Calculated properties

compound & symmetry & case & theory & remark & isotropic hyperfine coupling A_iso of the ⁷³Ge nucleus [MHz] & anisotropic ⁷³Ge hyperfine coupling constant b (A∥ = a + 2b) [MHz] \\
\hline
diamond-cubic Ge & Fd-3m & vacancy of Ge, at the measured lattice, charge -3, spin 1/2, about C1 symmetry, nucleus: Ge with 4 Ge at 2.45 to 2.49 Å, 4.31 Å from the atom with the most spin & r²SCAN on HSE06 geometries & probably depends on the cell's size; sensitive to the k-mesh; the isotropic part lacks core polarization & -9.79 & -2.18 \\
zinc-blende SiGe & F-43m & vacancy of Si, an ordered alloy, charge -1, spin 3/2, about Td symmetry, nucleus: Ge with 4 Si at 2.40 to 2.41 Å, 4.07 Å from the atom with the most spin, mean of 12 alike & r²SCAN on HSE06 geometries & the isotropic part lacks core polarization & -3.47 & -0.66 \\
rutile GeO2 & P42/mnm & N on O's site next to a vacancy of O, charge +2, spin 1/2, about C2v symmetry, nucleus: Ge with 5 O at 1.85 to 1.87 Å and 1 N at 2.11 Å, 2.11 Å from the atom with the most spin & r²SCAN on HSE06 geometries & the isotropic part lacks core polarization & 5.88 & 0.33 \\